Computed values

crystal; system; method; remark; Co 2p3/2 binding energy (referenced to the Fermi level, calibrated to one measured line) [eV]
adsorbate-free CoSi2(111) cut to expose an intact Si-Co-Si sandwich layer; "surface Co atom (bonded to 7 Si, and to C of the adsorbate; 0.4 Å below the adsorbate-free surface's top heavy atom) beside reacted acetic acid (split into C2H3O (on Co and Si) and OH (on Si)), adsorption density 0.91 nm⁻²"; r2SCAN ΔSCF on r2SCAN+rVV10 geometries; "its lab check passed, but had no case like this; its calibration, in a metal, may not carry over; other products may be lower"; 778.94
Co(0001) (clean surface); "surface Co atom (bonded to 9 Co, and to 2 C of the adsorbate; 0.1 Å above the adsorbate-free surface's top heavy atom; one of 2 alike) beside reacted PhSH (split into C6H5S (on Co) and H (on Co)), adsorption density 1.19 nm⁻²"; RPBE ΔSCF on r2SCAN+rVV10 geometries; "its lab check passed, but had no case like this; its calibration, in a metal, may not carry over; other products may be lower; about the mean of a spin-split line"; 778.18